Calculated properties

Ca2Hg [Pnma], r2SCAN structure, axes b < a < c by HSE06 -> ⟨v_F⟩ 4.91 ×10⁵ m/s
Y5Pt3 [P63/mcm], r2SCAN structure by r2SCAN -> ⟨v_F⟩ 2.65 ×10⁵ m/s